Computed values

Task: estimate the LC-ωPBE-D3(BJ)/SMD//B3LYP-D4 result for the aqueous cleavage of the Si-N bond of Si(NH2)3-N(SiH3)2 (a cluster model of silicon nitride) by HF (3 further explicit waters, etchant at 1 mol/L, associative path) (remark: this method missed its lab check; probably overstates the barrier, as another protonated group would leave first; ωB97M-V's Si-N barriers are far below those from measured etch rates).
Answer: Gibbs free energy of activation ΔG‡ at 25 °C for the greatest climb from the reactants or any previously reached minimum (whether or not on the path) 75.3 kJ mol⁻¹ and log10 of the pseudo-first-order Eyring rate constant per bond in s⁻¹ at 25 °C and 1 mol/L etchant -0.4

Task: estimate the PBEsol on r²SCAN geometries result for the (111) ISF in fcc Cu0.917Au0.083 solid solution with random site occupancy (segregation not included) (remark: the same calculation in r2SCAN missed its lab check).
Answer: stacking fault energy 47.6 mJ/m²

Task: estimate the HSE06 on r²SCAN geometries result for a Ga atom (neighbours O at 1.83, 1.83, 1.86 and 1.87 Å; nearest metal Zn at 3.12 Å; 4.72 Å from the defect) at an O vacancy (charge +1; the missing O was bonded to 2 Ga and 2 Zn; nearest metals Ga at 1.9 Å, Zn at 1.9 Å, Zn at 2.5 Å, Zn at 3.0 Å and Ga at 3.1 Å) in non-crystalline Ga-Zn oxide of metal composition Ga:Zn = 1:1 (remark: a learned potential made the glass; this form is never the stable one in HSE06).
Answer: s contribution to the local spin moment in the PAW sphere 0.007 electrons, n_p↑ − n_p↓ within the atomic PAW sphere 0.007 electrons and local d spin magnetization in the PAW sphere 0.001 electrons

Q: What does DFT (r2SCAN) give for Ti_Si at the (011) twin boundary in C54 TiSi2 (most stable site, one antisite atom per 1.13 nm², with a the shortest axis and c the longest)?
A: The shortest Ti-Si interatomic distance around the antisite is 2.47 Å, the shortest Ti-Ti bond length at the antisite atom is 2.56 Å, the Ti-antisite Bader charge is 0.97 e, the Hirshfeld atomic magnetic moment of the Ti antisite atom is 0.00 μ_B and the volume of the Voronoi cell centered on the antisite Ti atom is 14.5 Å3.

Task: estimate the r²SCAN+rVV10 result for a rearranged form of fluorinated β-Ga2O3(010), with terminal F and bridging F, after adsorbing 0.7 HF per nm² (1.37 nm² cell) (remark: a rebuilt layer, which a real surface needn't reach; from a provisional projection).
Answer: mean ICOHP for H-O pairs where the added H binds to 1 O -9.12 eV and mean H-O bond order (ICOBI) for added H bonded to 1 O 0.73

Task: estimate the ωB97M-V/SMD//B3LYP-D4 result for the aqueous cleavage of the Ge-O bond of Ge(OH)3-OSiH3 (a cluster model of SiGe's oxide) by F⁻ (3 further explicit waters, etchant at 1 mol/L, associative path) (remark: this method missed its lab check).
Answer: E_elec(RC) rel. to isolated reactants -62.2 kJ mol⁻¹, electronic energy change from the separated reactants to the first transition state (forming the Ge-F bond) -57.3 kJ mol⁻¹, electronic energy of the intermediate (IM, adduct) relative to the separated-reactant asymptote -81.2 kJ mol⁻¹, electronic energy of the germanium–oxygen bond cleavage transition state (TS2) referenced to the infinitely separated reactants -23.8 kJ mol⁻¹ and E_el(product complex) − E_el(separated reactants) -68.5 kJ mol⁻¹

Q: What does r²SCAN+rVV10 give for Br-covered TiN(100) at a coverage of 2.8 Br atoms/nm², starting from the clean surface (0.71 nm^2 surface supercell) (remark: from a provisional projection)?
A: The mean ICOHP for Br-Ti pairs where the added Br binds to 1 Ti is -3.76 eV and the mean Br-Ti bond order (ICOBI) for added Br bonded to 1 Ti is 0.77.

Q: What does r²SCAN + spin-orbit coupling + Boltzmann transport with a constant mean free path give for ZrIrSn in P-62m (r2SCAN structure) (remark: the same calculation in r2SCAN missed its lab check; so anisotropic that a polycrystal's value can lie far from the mean; numerically unsure, as it hardly conducts in one direction)?
A: The ordinary Hall effect (OHE) coefficient in a weak a-axis magnetic field at 295 K (negative for electrons) is 16.5 ×10⁻¹⁰ m³/C, the initial slope dρ_H/dB of the ordinary Hall resistivity at 295 K for B ∥ c (negative if electron-like) is 217 ×10⁻¹⁰ m³/C and the directional mean of the ordinary Hall coefficient for ω_cτ ≪ 1 at 295 K (R_H < 0 for electrons) is 83.3 ×10⁻¹⁰ m³/C.

Q: What does hybrid DFT (HSE06) give for an adatom of Br on free-standing monolayer 2H-MoS2 (remark: not checked against measurements)?
A: The binding energy of the free neutral atom to the sheet (positive if bound) is 0.39 eV.

Task: estimate the optB88-vdW//rev-vdW-DF2 result for PH(ads) → H(ads) + P(ads) on δ-Ni2Si(100) (Ni-terminated, cell axes b < a < c) (remark: not checked against measurements; the surface itself rearranges).
Answer: ΔE of reaction with adsorbates at infinite separation -0.34 eV

Q: What does r²SCAN+rVV10 give for one Bi atom on free-standing monolayer 1H-WS2 with two neighbouring empty S columns (at the transition state for passing through)?
A: The distance from the sheet's mid-plane is 0.00 Å, the Bader partial charge of bismuth is -0.27 e, the Hirshfeld spin moment of Bi is 0.03 μ_B, the total spin magnetic moment is 1 μ_B, the shortest Bi-W distance is 2.54 Å and the deformation energy of the sheet is 5.66 eV.

Q: What does r²SCAN+rVV10 give for MoO2Cl2 adsorbed on a full inhibitor layer of bis(dimethylamino)dimethylsilane (bound by SiMe2(NMe2)2 → SiC4H12N* + C2H6N*; 1.3 per nm²), less one molecule per cell, on clean W(110) (simulation cell cross-section 1.48 nm²) (remark: not checked against measurements)?
A: The energy change on adsorption of the intact molecule (negative if bound) is -4.54 eV.